{"formula": "Ni2Fe", "sg": "P-3m1, No. 164", "case": "neutral Fe monovacancy, supercell size: 27 atoms", "xc": "PBEsol+DMFT", "largest lasting moment of a d shell in the paramagnet [μB]": 2.249, "largest instantaneous moment of a d shell [μB]": 2.604}
{"formula": "In6Ir4Ba", "sg": "I-42m, No. 121", "xc": "r2SCAN", "density of states within about 0.4 eV of the Fermi level [states/eV per atom]": 0.625}
{"formula": "CdCu2I4", "sg": "Fmm2, No. 42", "xc": "r2SCAN", "hole mass (harmonic mean over directions) [m_e]": 0.672}
{"formula": "Hg3ZnS4", "sg": "P63mc, No. 186", "xc": "r2SCAN", "calculated band gap [eV]": 0.4}
{"formula": "Y2CuO4", "sg": "Cmce", "case": "(110) surface, 4.9 Å film", "xc": "HSE06", "calculated band gap [eV]": 0.0}
{"formula": "CdMn2Br6", "sg": "P-31m", "case": "sheet, 2 layers", "xc": "rVV10", "mean electron mass [m_e]": 1.60}
{"formula": "Bi2GaIn", "sg": "I-42d, No. 122", "xc": "BEEF-vdW", "density of states within about 0.2 eV of the Fermi level [states/eV per atom]": 0.092}
{"formula": "Al4Ga2PdY", "sg": "P4/mmm, No. 123", "case": "neutral Y self-interstitial, supercell size: 32 atoms", "xc": "LDA", "density of states within about 0.4 eV of the Fermi level [states/eV per atom]": 0.354}
{"formula": "Al2MnGe(001) slab", "sg": "Cmcm, No. 63", "case": "slab thickness = 7.9 Å", "xc": "HSE06", "density of states within about 0.2 eV of the Fermi level [states/eV per atom]": 0.359, "spin polarisation near the Fermi level [%]": 13.62, "largest spin moment on one atom [μB]": 3.042}
{"formula": "CoSc5(100) slab", "sg": "C2/m, No. 12", "case": "slab thickness = 20.3 Å", "xc": "PBEsol", "surface energy [J/m2]": 1.2}
{"formula": "InLaSr", "case": "slab cut parallel to the (10-10) plane, thickness: approx. 10 Å", "xc": "LDA+U", "work function [eV]": 3.4}
{"formula": "PtBa2As2(010) slab", "sg": "C2/m, No. 12", "case": "slab thickness = 4.3 Å", "xc": "r2SCAN", "mean distance to the nearest neighbour [Å]": 2.688, "distance between the film's outermost nuclei [Å]": 2.898, "shortest distance between two atoms [Å]": 2.392}
{"formula": "CuAg2", "sg": "P4/nmm, No. 129", "case": "Pb-for-Ag substitution (13-fold site), 1 in every 16 substituted", "xc": "PBEsol", "substitution energy [eV]": 0.5}
{"formula": "AuYSi", "sg": "P63mc, No. 186", "case": "neutral Si monovacancy, supercell size: 24 atoms", "xc": "r2SCAN+D3(BJ)", "density of states within about 0.4 eV of the Fermi level [states/eV per atom]": 0.402}
{"formula": "CoAsO4", "sg": "C2/m", "xc": "HSE06+D3", "remark": "doubtful", "hole mass (harmonic mean over directions) [m_e]": 2.672}
{"formula": "In3P2As", "sg": "Pmn21, No. 31", "xc": "LDA", "calculated band gap [eV]": 0.0}
{"formula": "Hg3Se2Te", "sg": "Cc", "case": "(010) surface, 6.7 Å film", "xc": "r2SCAN+D4+SOC", "remark": "doubtful: it includes the strain energy of another functional's geometry", "surface energy [J/m2]": 0.3}
{"formula": "CSi7(100) slab", "sg": "C2/m, No. 12", "case": "slab thickness = 3.7 Å", "xc": "HSE06", "remark": "doubtful", "work function [eV]": 4.8}
{"formula": "Ga3CrTi4", "sg": "I4/mmm, No. 139", "case": "vanadium-for-Ti substitution, 1 in every 16 substituted", "xc": "PBEsol", "density of states within about 0.4 eV of the Fermi level [states/eV per atom]": 0.712}
{"formula": "IrTi2Si2(100) slab", "sg": "P4/mbm, No. 127", "case": "slab thickness = 6.1 Å", "xc": "r2SCAN", "work function [eV]": 4.3}
{"formula": "Ag5Pt3", "sg": "P4/mmm, No. 123", "xc": "PBEsol", "elastic constant C33 [GPa]": 196.1, "elastic constant C44 [GPa]": 62.79, "Poisson's ratio (Hill average)": 0.372, "longitudinal speed of sound in a polycrystal [km/s]": 3.898, "transverse speed of sound in a polycrystal [km/s]": 1.759, "elastic Debye temperature [K]": 234.6}
{"formula": "In2NiCa(001) slab", "sg": "Cmcm, No. 63", "case": "slab thickness = 15.0 Å", "xc": "HSE06", "density of states within about 0.2 eV of the Fermi level [states/eV per atom]": 0.505}
{"formula": "FeLaCN(100) slab", "sg": "P4/nmm, No. 129", "case": "slab thickness = 5.4 Å", "xc": "r2SCAN+rVV10", "density of states within about 0.2 eV of the Fermi level [states/eV per atom]": 0.347, "spin polarisation near the Fermi level [%]": 16.78, "largest spin moment on one atom [μB]": 2.566}
{"formula": "AlPtTa", "sg": "F-43m, No. 216", "case": "neutral Al monovacancy, 24-atom supercell, elemental reference states", "xc": "PBEsol", "defect formation energy [eV]": 4.2}
{"formula": "W2ULaB8", "sg": "Amm2, No. 38", "xc": "MS0", "remark": "doubtful: it includes the strain energy of another functional's geometry", "energy of mixing from UWB4 and LaWB4 in the Cmmm structure [meV/atom]": 27.72}
{"formula": "InRh2Hf2(100) slab", "sg": "P4/mbm, No. 127", "case": "slab thickness = 7.5 Å", "xc": "r2SCAN", "surface energy [J/m2]": 1.9}
{"formula": "Hg6Mg4Te5S3Se2", "sg": "C2, No. 5", "xc": "PET-OMAD-S+D3(BJ) (machine-learned potential)", "energy of formation [eV/atom]": -0.5}
{"formula": "Al4PdSi", "sg": "I41/amd, No. 141", "xc": "r2SCAN", "volume [Å³/atom]": 17}
{"formula": "RuTaP", "sg": "Pnma, No. 62", "case": "neutral P antisite on the Ru site, supercell size: 24 atoms", "xc": "r2SCAN", "density of states within about 0.4 eV of the Fermi level [states/eV per atom]": 0.421}
{"formula": "AlCoNb", "sg": "Amm2, No. 38", "case": "neutral Co antisite on the Al site (next to 4 Al, 2 Co and 6 Nb), supercell size: 36 atoms", "xc": "HSE06", "density of states within about 0.4 eV of the Fermi level [states/eV per atom]": 0.683}
{"formula": "Ru3Ti2Sc(101) slab", "sg": "P4/mmm, No. 123", "case": "slab thickness = 11.7 Å", "xc": "HISS", "remark": "doubtful: it includes the strain energy of another functional's geometry", "surface energy [J/m2]": 2.9}
{"formula": "Al3PAs2", "sg": "I-4m2, No. 119", "case": "Ge-for-Al substitution (next to 2 As and 2 P), 1 in every 15 substituted", "xc": "PET-OMat-S+D3(BJ) (machine-learned potential)", "substitution energy [eV]": 1.3}